Formula & Space group & Functional & Vacuum work function [eV] \\
\hline
O6 Ru1 Sb2(1 1 0) & P4₂/mnm & r2SCAN & 5.4 \\